| formula | symmetry | functional | result |
|---|---|---|---|
| CoNi₄Be₈ | R3̄m | PBEsol, Reuss's bound at 300 K | Reuss lower bound on the bulk modulus at T = 300 K from GGA-PBEsol 169.8 GPa |
| FeInSn₂O₆ | R3 | r²SCAN | ω_p,mid/ω_p,max (principal values) 0.96; total solar absorptance of a smooth, flat surface 72 %; visible light transmittance of a film 10 nm thick 91 %; negative of the ratio of the real to the imaginary part of the permittivity at 633 nm 0.00; R at 633 nm 7 %; avg. imaginary dielectric constant from band-to-band transitions (800–2500 nm) 5.6 |